Computed values

formula & symmetry & system & method & remark & result \\
\hline
triclinic BiSb3Se2Te4 & P1 & point defect V_{Sb}^0 (site 2 of 3), 30-atom supercell, referenced to the pure elements & PBE+D3 & doubtful: it includes the strain energy of another functional's geometry & formation energy E_f 1.72 eV \\
C49 TiSi2(001) surface & Cmcm & 3.5-Å-thick slab & DFT-LDA & - & surface formation energy 2.06 J/m² \\
InGa2Al3N6 & Cm & neutral Ga vacancy (site 1 of 2), 36-atom cell & DFT-LDA & - & calculated largest energy gap near the Fermi level 1.407 eV; calculated occupied-unoccupied gap 0.148 eV \\
SrPd2Ge2 & I4/mmm & neutral Pd vacancy, 25-atom cell & LAK & - & DOS near EF (about ±0.4 eV) 0.514 states/eV per atom \\